Calculated properties

formula, space group, theory, result, measured
HfIr3B4 (hafnium iridium boride), P63/m, PBE, calculated VBM–CBM gap 0.0 eV, -
TaNS, P63mc, HSE06, calculated E_g^dir 1.88 eV, -
Ag2GeBr6, R-3, r2SCAN+rVV10, ρ_calc 5.34 g/cc; energy above the convex hull of competing phases 88 meV per atom; cohesive energy 2.60 eV/atom, -
BaSr3FeO5 (barium strontium iron oxide), Cmcm, r2SCAN+U, ρ_calc 5.15 g/cc; energy above the convex hull of competing phases 70 meV per atom, -
VNBr2, C2/m, r2SCAN+rVV10, ρ_calc 4.12 g/cc; energy above the convex hull of competing phases 6 meV per atom; cohesive energy 4.19 eV/atom, -
GdRh3Si2 (gadolinium rhodium silicide), P6/mmm, r2SCAN, total magnetic moment per atom 1.2 μB/atom, -
Sr4CoO5 (strontium cobalt oxide), Cmcm, r2SCAN, largest local moment 0.86 μ_B; magnetization 0.00 T; energetic preference for ferromagnetism over the lowest-lying alternative ordering -20.6 meV per magnetic atom, -
GdWB4 (gadolinium tungsten boride), Cmmm, PBE, largest local moment 6.86 μ_B; magnetization 0.00 T; unsigned degree of spin polarisation at E_F 0.0 %; energetic preference for ferromagnetism over the lowest-lying alternative ordering -1 meV per magnetic atom, -
tungsten oxytrichloride (WOCl3), P42nm, r2SCAN+rVV10, cell volume per atom 22 A^3/atom, -
AlH8PO8, I-4c2, r2SCAN+rVV10, cell volume per atom 9 A^3/atom, -
antimony selenobromide (SbSeBr), Pnma, HSEsol, calculated E_g^dir 2.06 eV; calculated band gap including spin-orbit coupling 1.77 eV; ρ_calc 5.41 g/cc; energy above the convex hull of competing phases -30 meV per atom, "band gap = 1.92 eV (single crystal, photoconductivity spectrum), density = 5.57 g/cm³ (298 K, X-ray)"
intermetallic La2UBi3, C2/m, PBE, formation energy per atom -0.7 eV/atom, -